compound	symmetry	system	theory	result
monoclinic hafnium(IV) oxide	P2₁/c	tungsten incorporated on the hafnium sublattice adjacent to sulfur incorporated on the oxygen sublattice, net charge -1, electron spin 3/2, host O site with 3 bonds to Hf averaging 2.08 Å, symmetry close to C1	hybrid DFT (HSE06)	summed spin population Σρ(Hf) 0.14 electrons; summed spin population Σρ(O) 0.59 electrons; summed spin population Σρ(S) 0.08 electrons; summed spin population Σρ(W) 2.20 electrons
HfZrO4	Pc	W on Hf's site next to interstitial O, polar orthorhombic phase, Hf and Zr in alternate (001) planes, charge -2, spin 1, about C1 symmetry	DD-PBE0 on HSE06 geometries	summed spin population Σρ(Hf) 0.03 electrons; summed spin population Σρ(O) 0.41 electrons; summed spin population Σρ(W) 1.52 electrons; summed spin population Σρ(Zr) 0.05 electrons